Q: What does r2SCAN molecular dynamics give for one impact of a neutral 25 eV Ar atom on α-quartz SiO2(0001) with 9.7 geminal silanols per nm² after substituting Cl for 9.7 OH per nm² (incident along the normal, on a line that passes 1.93 Å from Cl 0.7 Å above the top and 0.54 Å from O 1.4 Å below the top, slab at 0 K) (remark: one trajectory, not a mean)?
A: The maximum depth d_max of Ar below the topmost host atom (negative above it) is 1.55 Å, the closest approach d_min of the incident particle to any Cl atom is 2.16 Å, the closest approach d_min of the incident particle to any O atom is 1.68 Å and the closest approach d_min of the incident particle to any Si atom is 1.90 Å.

Q: What does r2SCAN molecular dynamics give for one impact of a neutral 35 eV Ar atom on clean (100) surface of MgO (incident along the normal, aimed at a point 0.1 Å from the middle of the widest gap between the top atoms, on a line that passes 1.40 Å from O at the top and 1.45 Å from Mg at the top, slab at 0 K) (remark: one trajectory, not a mean)?
A: The maximum depth d_max of Ar below the topmost host atom (negative above it) is 0.73 Å, the closest approach d_min of the incident particle to any Mg atom is 1.73 Å and the closest approach d_min of the incident particle to any O atom is 1.81 Å.

Task: estimate the r2SCAN molecular dynamics result for one impact of a neutral 25 eV Ar atom on GaN(0001) covered with ¾ Cl per top-layer Ga (incident along the normal, aimed at a point 0.1 Å from the middle of the widest gap between the top atoms, on a line that passes 0.89 Å from Ga 0.1 Å below the top and 0.96 Å from N 0.7 Å below the top, slab at 0 K) (remark: one trajectory, not a mean).
Answer: maximum depth d_max of Ar below the topmost host atom (negative above it) -0.71 Å, closest approach d_min of the incident particle to any Cl atom 2.29 Å, closest approach d_min of the incident particle to any Ga atom 1.63 Å, closest approach d_min of the incident particle to any N atom 1.97 Å, max. recoil energy (target N atoms) 1.41 eV and max. recoil energy (target Ga atoms) 5.81 eV

Task: estimate the PBEsol molecular dynamics result for one impact of a neutral 75 eV Ar atom on Si(100)-(2×1):Cl with one Cl per dimer Si atom (incident along the normal, on a line that passes 1.91 Å from Si 1.2 Å below the top and 0.14 Å from Si 2.5 Å below the top, slab at 0 K) (remark: not checked against measurements; one trajectory, not a mean).
Answer: maximum depth d_max of Ar below the topmost host atom (negative above it) 4.25 Å and maximum recoil energy of any slab atom 62.17 eV